Computed values

Compound & Method & Remark & Result \\
\hline
a single Ge adatom on bare α-quartz SiO2(0001), closed by siloxane bridges & transition-state theory on rev-vdW-DF2 with r2SCAN+rVV10's prefactor & the same calculation in r2SCAN+rVV10 missed its lab check on barriers; the prefactor is assumed, and may be tenfold off; only a scale, as the barrier is under 3 kT & rate per path of hopping in the second easiest direction (400 °C) 1.6e+11 s⁻¹ \\
titanium adatom on ruthenium (10-10) & transition-state theory on r2SCAN+rVV10 with PBEsol's prefactor & this method missed its lab check on barriers; the slab's magnetism may be an artefact & rate per path of hopping in the second easiest direction (25 °C) 2.6e-06 s⁻¹; rate per path of hopping in the second easiest direction (100 °C) 0.010 s⁻¹; rate per path of hopping in the second easiest direction (250 °C) 120 s⁻¹; rate per path of hopping in the second easiest direction (400 °C) 23000 s⁻¹ \\
a single V adatom on bare NiSi(010), in the setting Pnma, whose b is the shortest axis & transition-state theory on r2SCAN+rVV10 & this method missed its lab check on barriers; the adatom is metastable, as it's lower once it enters or rearranges the surface; probably depends on the cell's size; functionals disagree on its spin; the thin slab distorts; the surface is metastable, as it has a lower form & rate per path of hopping in the second easiest direction (25 °C) 1.6e-19 s⁻¹; rate per path of hopping in the second easiest direction (100 °C) 3.7e-13 s⁻¹; rate per path of hopping in the second easiest direction (250 °C) 7.1e-06 s⁻¹; rate per path of hopping in the second easiest direction (400 °C) 0.076 s⁻¹ \\
silicon adatom on rhodium (110) & transition-state theory on PBEsol & the same calculation in r2SCAN+rVV10 missed its lab check on barriers & rate per path of hopping in the second easiest direction (25 °C) 1.7e-13 s⁻¹; rate per path of hopping in the second easiest direction (100 °C) 2.1e-08 s⁻¹; rate per path of hopping in the second easiest direction (250 °C) 0.013 s⁻¹; rate per path of hopping in the second easiest direction (400 °C) 22 s⁻¹ \\
aluminum adatom on silver (110) & transition-state theory on PBEsol with r2SCAN+rVV10's prefactor & the same calculation in r2SCAN+rVV10 missed its lab check on barriers & rate per path of hopping in the second easiest direction (25 °C) 2.7e-05 s⁻¹; rate per path of hopping in the second easiest direction (100 °C) 0.077 s⁻¹; rate per path of hopping in the second easiest direction (250 °C) 670 s⁻¹; rate per path of hopping in the second easiest direction (400 °C) 100000 s⁻¹ \\
a single Sb adatom on bare GaAs(110) & transition-state theory on PBEsol with r2SCAN+rVV10's prefactor & the same calculation in r2SCAN+rVV10 missed its lab check on barriers & rate per path of hopping in the second easiest direction (25 °C) 4.4e-07 s⁻¹; rate per path of hopping in the second easiest direction (100 °C) 0.0027 s⁻¹; rate per path of hopping in the second easiest direction (250 °C) 58 s⁻¹; rate per path of hopping in the second easiest direction (400 °C) 15000 s⁻¹ \\
single Ge adatom on clean InAs(110) & transition-state theory on PBEsol with r2SCAN+rVV10's prefactor & the same calculation in r2SCAN+rVV10 missed its lab check on barriers & rate per path of hopping in the second easiest direction (25 °C) 0.061 s⁻¹; rate per path of hopping in the second easiest direction (100 °C) 41 s⁻¹; rate per path of hopping in the second easiest direction (250 °C) 67000 s⁻¹; rate per path of hopping in the second easiest direction (400 °C) 4.1e+06 s⁻¹ \\
a single In adatom on bare AlN(10-10) & transition-state theory on HSE06//r2SCAN+rVV10 with r2SCAN+rVV10's prefactor & the same calculation in r2SCAN+rVV10 missed its lab check on barriers & rate per path of hopping in the second easiest direction (25 °C) 0.0013 s⁻¹; rate per path of hopping in the second easiest direction (100 °C) 1.4 s⁻¹; rate per path of hopping in the second easiest direction (250 °C) 4300 s⁻¹; rate per path of hopping in the second easiest direction (400 °C) 360000 s⁻¹ \\
isolated Rh adatom on 2 ML of pseudomorphic Rh on Cu(111) & transition-state theory on r2SCAN+rVV10 & not checked against measurements; a lower route may have been missed; the adatom is partly embedded, or the surface buckles under it; probably depends on the cell's size; the slab's magnetism may be an artefact; the added element's arrangement is assumed; the prefactor is assumed, and may be tenfold off & rate per path of hopping in the second easiest direction (25 °C) 6.7e+06 s⁻¹; rate per path of hopping in the second easiest direction (100 °C) 1.3e+08 s⁻¹; rate per path of hopping in the second easiest direction (250 °C) 4.3e+09 s⁻¹; rate per path of hopping in the second easiest direction (400 °C) 3.2e+10 s⁻¹ \\
single V adatom on clean RuAl(110) & transition-state theory on r2SCAN+rVV10 with rev-vdW-DF2's prefactor & this method missed its lab check on barriers; the program warned about an electronic state; functionals disagree on its spin; the slab's magnetism may be an artefact & rate per path of hopping in the second easiest direction (25 °C) 0.00014 s⁻¹; rate per path of hopping in the second easiest direction (100 °C) 0.32 s⁻¹; rate per path of hopping in the second easiest direction (250 °C) 2300 s⁻¹; rate per path of hopping in the second easiest direction (400 °C) 310000 s⁻¹ \\
a single O adatom on bare anatase TiO2(101) & transition-state theory on rev-vdW-DF2 with r2SCAN+rVV10's prefactor & the same calculation in r2SCAN+rVV10 missed its lab check on barriers & rate per path of hopping in the second easiest direction (25 °C) 4.8e-10 s⁻¹; rate per path of hopping in the second easiest direction (100 °C) 1.5e-05 s⁻¹; rate per path of hopping in the second easiest direction (250 °C) 2.2 s⁻¹; rate per path of hopping in the second easiest direction (400 °C) 1600 s⁻¹ \\
a single Cu adatom on Mo(211) & transition-state theory on PBEsol with r2SCAN+rVV10's prefactor & the same calculation in r2SCAN+rVV10 missed its lab check on barriers & rate per path of hopping in the second easiest direction (25 °C) 4.4e-07 s⁻¹; rate per path of hopping in the second easiest direction (100 °C) 0.0027 s⁻¹; rate per path of hopping in the second easiest direction (250 °C) 54 s⁻¹; rate per path of hopping in the second easiest direction (400 °C) 13000 s⁻¹ \\
yttrium adatom on tungsten (100) & transition-state theory on RPBE with r2SCAN+rVV10's prefactor & the same calculation in r2SCAN+rVV10 missed its lab check on barriers & rate per path of hopping in the second easiest direction (25 °C) 2.5e-05 s⁻¹; rate per path of hopping in the second easiest direction (100 °C) 0.068 s⁻¹; rate per path of hopping in the second easiest direction (250 °C) 550 s⁻¹; rate per path of hopping in the second easiest direction (400 °C) 81000 s⁻¹ \\